Simulation summary

* PbSi3 (space group P-4m2): PBEsol electronic density of states near the Fermi level (within about 0.4 eV) 0.092 states/eV per atom
* Au7In6Sn2 (space group R3): r²SCAN+SOC electronic density of states near the Fermi level (within about 0.4 eV) 0.382 states/eV per atom